Calculated properties

monoclinic In3AlP3Sb (space group Pm) by PET-OMAD-S (machine-learned potential) (remark: without LO-TO splitting) => highest-frequency Γ mode without LO–TO splitting 379 cm-1
Sc4AlSeS2 (space group P2/m) by SevenNet-l3i5 (machine-learned potential) (remark: without LO-TO splitting) => highest-frequency Γ mode without LO–TO splitting 324 cm-1